First-principles data

With r2SCAN+rVV10, we obtain for the reaction SnH3* → SnH* + H2(g) (elimination from an adsorbed fragment; the group's H leaves with one of its own H atoms) at two bonded surface atoms (Si-SnH3 and Si-H) on Si(110) surface with all other surface sites capped by H (1.25 nm² cell) (remark: the surface rearranged as it relaxed) a zero-point energy correction to the activation energy of -0.08 eV and a ZPE correction to the reaction energy, with separated products as the final state of -0.11 eV.